Simulation summary

Crystal	Space group	System	Method	Remark	Result
T′-CuLa2O4	-	-	PBEsol	doubtful	electronic DOS in a window of about ±0.2 eV centered on the Fermi energy 0.126 states/eV per atom
tetragonal PbAl2MgO6	P4/mmm	external pressure of 1.5 GPa	PBEsol	-	electronic DOS in a window of about ±0.2 eV centered on the Fermi energy 0.654 states/eV per atom
ScSbSeTe2	-	two-dimensional structure	PBE	-	theoretical electronic band gap 0.80 eV
hexagonal LiZnSb	P63mc	-	PBEsol	-	theoretical electronic band gap 0.37 eV